According to HSE06 hybrid DFT, tungsten in an interstitial position in Si (lowest-energy configuration for each charge state) has an isotropic elastic dipole in charge state 0 (positive for lattice expansion) of 1.5 eV.